{"formula": "gaseous Ni(OH)(Me-amd)", "case": "name: (N,N'-dimethylacetamidinato)(hydroxo)nickel", "xc": "binary-encounter-Bethe (BEB) theory on Hartree-Fock orbitals with an ωB97M-V threshold", "remark": "not checked against measurements; Hartree-Fock's electronic state may differ from DFT's", "peak electron-impact TICS [Å²]": 17.9, "electron impact energy at maximum σ_ion [eV]": 86}
{"formula": "gaseous SnH2Me", "case": "name: dihydrido(methyl)tin", "xc": "binary-encounter-Bethe (BEB) theory on Hartree-Fock orbitals with an ωB97M-V threshold", "remark": "not checked against measurements", "peak electron-impact TICS [Å²]": 8.20, "electron impact energy at maximum σ_ion [eV]": 58}
{"formula": "gaseous NbO2(OH)", "case": "name: hydroxodioxoniobium", "xc": "binary-encounter-Bethe (BEB) theory on Hartree-Fock orbitals with an ωB97M-V threshold", "remark": "not checked against measurements; Hartree-Fock's electronic state may differ from DFT's", "peak electron-impact TICS [Å²]": 8.51, "electron impact energy at maximum σ_ion [eV]": 94}
{"formula": "gaseous ZnMeCl", "case": "name: chloro(methyl)zinc", "xc": "binary-encounter-Bethe (BEB) theory on Hartree-Fock orbitals with an ωB97M-V threshold", "remark": "not checked against measurements", "peak electron-impact TICS [Å²]": 8.83, "electron impact energy at maximum σ_ion [eV]": 75}
{"formula": "gaseous InPhCl2", "case": "name: dichloro(phenyl)indium", "xc": "binary-encounter-Bethe (BEB) theory on Hartree-Fock orbitals with an ωB97M-V threshold", "remark": "not checked against measurements", "peak electron-impact TICS [Å²]": 21.5, "electron impact energy at maximum σ_ion [eV]": 74}
{"formula": "gaseous SiF2(NEt2)", "case": "name: (diethylamido)difluorosilicon", "xc": "binary-encounter-Bethe (BEB) theory on Hartree-Fock orbitals with an ωB97M-V threshold", "remark": "not checked against measurements", "peak electron-impact TICS [Å²]": 16.3, "electron impact energy at maximum σ_ion [eV]": 84}
{"formula": "gaseous Ga(NHMe)3", "case": "name: tris(methylamido)gallium", "xc": "binary-encounter-Bethe (BEB) theory on Hartree-Fock orbitals with an ωB97M-V threshold", "remark": "not checked against measurements", "peak electron-impact TICS [Å²]": 18.6, "electron impact energy at maximum σ_ion [eV]": 77}
{"formula": "gaseous Nb(NtBu)F3", "case": "name: (tert-butylimido)trifluoroniobium", "xc": "binary-encounter-Bethe (BEB) theory on Hartree-Fock orbitals with an ωB97M-V threshold", "remark": "not checked against measurements; Hartree-Fock's electronic state may differ from DFT's", "peak electron-impact TICS [Å²]": 18.0, "electron impact energy at maximum σ_ion [eV]": 90}
{"formula": "gaseous NBr", "case": "name: nitrogen monobromide", "xc": "binary-encounter-Bethe (BEB) theory on Hartree-Fock orbitals with an ωB97M-V threshold", "remark": "not checked against measurements; its ionization threshold is unsure", "peak electron-impact TICS [Å²]": 5.29, "electron impact energy at maximum σ_ion [eV]": 72}
{"formula": "gaseous MoO2(Me-amd)2", "case": "name: bis(N,N'-dimethylacetamidinato)dioxomolybdenum", "xc": "binary-encounter-Bethe (BEB) theory on Hartree-Fock orbitals with an ωB97M-V threshold", "remark": "not checked against measurements; Hartree-Fock's electronic state may differ from DFT's", "peak electron-impact TICS [Å²]": 33.6, "electron impact energy at maximum σ_ion [eV]": 82}
{"formula": "gaseous SeH(NMe2)", "case": "name: (dimethylamido)hydridoselenium", "xc": "binary-encounter-Bethe (BEB) theory on Hartree-Fock orbitals with an ωB97M-V threshold", "remark": "not checked against measurements", "peak electron-impact TICS [Å²]": 12.0, "electron impact energy at maximum σ_ion [eV]": 70}
{"formula": "gaseous CHFI2", "case": "name: fluorodiiodomethane", "xc": "binary-encounter-Bethe (BEB) theory on Hartree-Fock orbitals with an ωB97M-V threshold", "remark": "not checked against measurements", "peak electron-impact TICS [Å²]": 12.7, "electron impact energy at maximum σ_ion [eV]": 63}
{"formula": "gaseous 1,2,4,5-C6H2F4", "case": "name: 1,2,4,5-tetrafluorobenzene", "xc": "binary-encounter-Bethe (BEB) theory on Hartree-Fock orbitals with an ωB97M-V threshold", "peak electron-impact TICS [Å²]": 13.1}
{"formula": "gaseous GeMeBr3", "case": "name: tribromo(methyl)germane", "xc": "binary-encounter-Bethe (BEB) theory on Hartree-Fock orbitals with an ωB97M-V threshold", "remark": "not checked against measurements", "peak electron-impact TICS [Å²]": 17.1, "electron impact energy at maximum σ_ion [eV]": 64}
{"formula": "gaseous CoHCl", "case": "name: chlorohydridocobalt", "xc": "binary-encounter-Bethe (BEB) theory on Hartree-Fock orbitals with an ωB97M-V threshold", "remark": "not checked against measurements; Hartree-Fock's electronic state may differ from DFT's", "peak electron-impact TICS [Å²]": 6.79, "electron impact energy at maximum σ_ion [eV]": 71}
{"formula": "gaseous SiH2(NsBu2)", "case": "name: (di-sec-butylamido)dihydridosilicon", "xc": "binary-encounter-Bethe (BEB) theory on Hartree-Fock orbitals with an ωB97M-V threshold", "remark": "not checked against measurements", "peak electron-impact TICS [Å²]": 26.8, "electron impact energy at maximum σ_ion [eV]": 74}
{"formula": "gaseous SiCpCl", "case": "name: chloro(cyclopentadienyl)silicon", "xc": "binary-encounter-Bethe (BEB) theory on Hartree-Fock orbitals with an ωB97M-V threshold", "remark": "not checked against measurements", "peak electron-impact TICS [Å²]": 17.1, "electron impact energy at maximum σ_ion [eV]": 68}
{"formula": "gaseous Mo(NH3)", "case": "name: amminemolybdenum", "xc": "binary-encounter-Bethe (BEB) theory on Hartree-Fock orbitals with an ωB97M-V threshold", "remark": "not checked against measurements; Hartree-Fock's electronic state may differ from DFT's; a ground state's spin is unsure", "peak electron-impact TICS [Å²]": 10.4, "electron impact energy at maximum σ_ion [eV]": 58}
{"formula": "gaseous SiH2Me", "case": "name: dihydrido(methyl)silicon", "xc": "binary-encounter-Bethe (BEB) theory on Hartree-Fock orbitals with an ωB97M-V threshold", "remark": "not checked against measurements", "peak electron-impact TICS [Å²]": 7.33, "electron impact energy at maximum σ_ion [eV]": 62}
{"formula": "gaseous Ga(NMe2)2", "case": "name: bis(dimethylamido)gallium", "xc": "binary-encounter-Bethe (BEB) theory on Hartree-Fock orbitals with an ωB97M-V threshold", "remark": "not checked against measurements", "peak electron-impact TICS [Å²]": 18.5, "electron impact energy at maximum σ_ion [eV]": 76}
{"formula": "gaseous BBr3(PMe3)", "case": "name: tribromo(trimethylphosphine)boron", "xc": "binary-encounter-Bethe (BEB) theory on Hartree-Fock orbitals with an ωB97M-V threshold", "remark": "not checked against measurements", "peak electron-impact TICS [Å²]": 25.4, "electron impact energy at maximum σ_ion [eV]": 66}
{"formula": "gaseous GeMe2F", "case": "name: fluorodimethylgermanium", "xc": "binary-encounter-Bethe (BEB) theory on Hartree-Fock orbitals with an ωB97M-V threshold", "remark": "not checked against measurements", "peak electron-impact TICS [Å²]": 9.69, "electron impact energy at maximum σ_ion [eV]": 78}
{"formula": "gaseous IrH(CO)", "case": "name: carbonylhydridoiridium", "xc": "binary-encounter-Bethe (BEB) theory on Hartree-Fock orbitals with an ωB97M-V threshold", "remark": "not checked against measurements; Hartree-Fock's electronic state may differ from DFT's", "peak electron-impact TICS [Å²]": 9.80, "electron impact energy at maximum σ_ion [eV]": 76}
{"formula": "gaseous Sn(OAc)", "case": "name: (acetato)tin", "xc": "binary-encounter-Bethe (BEB) theory on Hartree-Fock orbitals with an ωB97M-V threshold", "remark": "not checked against measurements", "peak electron-impact TICS [Å²]": 10.8, "electron impact energy at maximum σ_ion [eV]": 73}